First-principles data

r2SCAN ΔSCF on r2SCAN+rVV10 geometries predicts that a surface Al atom (bonded to 3 N and F; 1.8 Å below the adsorbate-free surface's top heavy atom) beside intact adsorbed HNMe2 on AlN(0001) with 75% F coverage relative to the top-layer Al sites (coverage 1.00 per nm²) (remark: its lab check passed, but had no case like this; the slab has an unscreened polarization field; a bond of the surface opens) has a final-state (screening) part of the Al 2p3/2 shift (relative to the substrate's own line) of 0.30 eV.